Calculated properties

Crystal; Space group; Case; Method; Result
Ga3Al5Sb8; P-4, tetragonal; (110)-oriented surface; r2SCAN+rVV10; surface energy 0.74 J/m2
Na3Ga3As4O12; I-43d, cubic; neutral vacant gallium site, Ga-rich; DFT (r2SCAN); defect formation energy 7.86 eV